Computed values

HSE06 (relaxed in HSE06) run on V_O in a-In-Ga-Zn-O (In:Ga:Zn = 10:1:1), N = 177 atoms, sample 7 (remark: a learned potential made the glass; not checked against measurements; the RPA puts such levels lower in energy) finished: (+2/0) charge transition level below the conduction band minimum, between the most stable site of each charge state = -0.31 eV
DFT-HSE06 run on nitrogen substituting for oxygen in amorphous indium gallium oxide with In:Ga = 1:1, O site originally coordinated by two Ga at 1.88 and 1.93 Å and one In at 2.17 Å (remark: a learned potential made the glass; not checked against measurements, and a related check on crystals missed; the RPA puts such levels lower in energy; one site in one model) finished: transition level ε(+/−) measured down from the CBM = 0.61 eV
HSE06 (relaxed in HSE06) run on N on O's site in amorphous InGaZnO4, at an O site originally bonded to Ga at 1.90 Å, Zn at 2.13 Å, In at 2.18 Å, In at 2.25 Å (remark: a learned potential made the glass; not checked against measurements, and a related check on crystals missed; the RPA puts such levels lower in energy; one site in one model) finished: transition level ε(+/−) measured down from the CBM = 1.00 eV
HSE06 (relaxed in HSE06) run on a-InGaZnO (In:Ga:Zn = 4:1:1) with one O atom replaced by F, O site, d(O–In) = 2.12, 2.15, 2.17, 2.20 Å in the pristine structure (remark: a learned potential made the glass; not checked against measurements; one site in one model; includes a lasting rearrangement of the glass) finished: transition level ε(+/−) measured down from the CBM = -1.00 eV
DD-PBE0 run on H at an interstitial site in amorphous In-Ga-Zn oxide (In:Ga:Zn = 3:1:2 at. ratio), N = 168 atoms, sample 4 (remark: a learned potential made the glass; not checked against measurements) finished: (+1/-1) transition level below the conduction band minimum (most stable site for each charge state, hydride only for charge -1) = -0.79 eV, (+1/-1) charge transition level below the conduction band minimum, between the most stable site of each charge state = -0.40 eV
r2SCAN+rVV10 with spin–orbit coupling run on O on B's site beside Cl on N's site in free-standing monolayer h-BN (remark: the same atoms are lower as another defect; the conduction band edge is a weakly bound state; such values missed their lab check) finished: transition level ε(+/0) measured down from the CBM = 4.46 eV, transition level ε(0/−) measured down from the CBM = 2.40 eV
HSE06 (relaxed in HSE06) run on interstitial H in non-crystalline Ga-Zn oxide of metal ratio Ga:Zn = 1:2, mean of the samples (remark: a learned potential made the glass; not checked against measurements; the RPA puts such levels lower in energy) finished: (+1/-1) transition level below the conduction band minimum (most stable site for each charge state, hydride only for charge -1) = -0.40 eV, (+1/-1) charge transition level below the conduction band minimum, between the most stable site of each charge state = -0.36 eV
DFT-r2SCAN run on interstitial O in non-crystalline In-Zn oxide of metal ratio In:Zn = 1:5, at a site where it rests at charge 0 as a peroxide ion, with O bonded to In at 2.16 Å, In at 2.21 Å, and O bonded to Zn at 1.97 Å, Zn at 2.00 Å (remark: a learned potential made the glass; not checked against measurements, and a related check on crystals missed; the RPA puts such levels lower in energy; one site in one model) finished: transition level ε(0/2−) measured down from the CBM = 0.62 eV
DD-PBE0 run on interstitial O in amorphous In-Ga oxide (In:Ga = 3:1), at a site where it rests at charge 0 as a peroxide ion, with O bonded to In at 2.11 Å, In at 2.13 Å, and O bonded to In at 2.12 Å, Ga at 2.14 Å (remark: a learned potential made the glass; not checked against measurements, and a related check on crystals missed; a single hole may be bound too weakly; one site in one model; includes a lasting rearrangement of the glass) finished: transition level ε(0/−) measured down from the CBM = 0.41 eV, transition level ε(0/−) measured from the VBM = 2.57 eV
DFT-HSE06 run on O2 as a molecular interstitial in an amorphous oxide with cation composition In:Ga = 1:2, site bordering a void, molecular O2 with S = 1 for q = 0, O–In bond length 2.61 Å, other O without metal bonds (remark: a learned potential made the glass; not checked against measurements, and a related check on crystals missed; one site in one model) finished: transition level ε(0/2−) measured down from the CBM = 0.68 eV, transition level ε(0/−) measured down from the CBM = 0.78 eV, transition level ε(−/2−) measured down from the CBM = 0.59 eV
DD-PBE0 run on a-InGaZnO (In:Ga:Zn = 2:2:1) with one O atom replaced by N, fourfold O site in the pristine host, with Zn at 1.91 Å and In at 2.14, 2.18 and 2.25 Å (remark: a learned potential made the glass; not checked against measurements, and a related check on crystals missed; a single hole may be bound too weakly; one site in one model) finished: transition level ε(+/0) measured down from the CBM = 1.31 eV, transition level ε(0/−) measured down from the CBM = 0.95 eV, transition level ε(+/0) measured from the VBM = 2.25 eV, transition level ε(0/−) measured from the VBM = 2.61 eV
DFT-r2SCAN run on a-InGaZnO (In:Ga:Zn = 2:1:3) with one O atom replaced by N, O site originally coordinated by two Zn at 1.85 and 2.10 Å and one In at 2.15 Å (remark: a learned potential made the glass; not checked against measurements, and a related check on crystals missed; the RPA puts such levels lower in energy; one site in one model) finished: transition level ε(+/−) measured down from the CBM = 0.37 eV